OFR2 run on LaScP2 (R-3m, No. 166) finished: density of states within about 0.2 eV of the Fermi level = 0.114 states/eV per atom
DFT-PBEsol run on CoPt3Ni2Ta3 (Imm2, No. 44) (remark: doubtful: the cell isn't fully relaxed) finished: density of states within about 0.2 eV of the Fermi level = 1.157 states/eV per atom, largest spin moment on one atom = 0.000 μB
DFT-PBEsol run on Pd3Ge (P63/mmc, No. 194) finished: density of states within about 0.2 eV of the Fermi level = 0.343 states/eV per atom
r²SCAN+rVV10 run on PtS2F2 (C2/m, No. 12), constrained to the NiS2F2 lattice finished: density of states within about 0.2 eV of the Fermi level = 0.511 states/eV per atom
DFT-PBEsol run on Hg4SrAs2 (R-3m, No. 166), -0.8% strain applied along the [11-20] axis finished: density of states within about 0.2 eV of the Fermi level = 0.300 states/eV per atom, uniaxial stress, positive in tension = -0.215 GPa
DFT (LDA) run on NiRu7 (P-6m2) finished: density of states within about 0.2 eV of the Fermi level = 1.121 states/eV per atom
DFT-PBEsol run on LaCdAg3Si2 (Amm2, No. 38), constrained to the LaCuAg3Si2 lattice (remark: doubtful: the k-mesh, or the interpolation on it, may be too coarse) finished: density of states within about 0.2 eV of the Fermi level = 0.313 states/eV per atom
mBEEF run on LuSe3 (Cmcm) finished: density of states within about 0.2 eV of the Fermi level = 0.162 states/eV per atom
rMGGAC run on Hf2VS6 (R-3, No. 148), at 1 GPa (remark: doubtful) finished: density of states within about 0.2 eV of the Fermi level = 0.370 states/eV per atom
DFT-PBEsol run on Rh3Co4Ag (Cm, No. 8) finished: density of states within about 0.2 eV of the Fermi level = 1.142 states/eV per atom, spin polarisation near the Fermi level = -20.85 %, largest spin moment on one atom = 1.852 μB
WC run on molybdenum monophosphide (P63/mmc, No. 194), +2% biaxial (0001) strain at constant perpendicular cell length finished: density of states within about 0.2 eV of the Fermi level = 0.442 states/eV per atom, mean Fermi velocity = 5.674 10⁵ m/s
BLYP run on ZrAgGe (P4/nmm, No. 129) finished: density of states within about 0.2 eV of the Fermi level = 0.455 states/eV per atom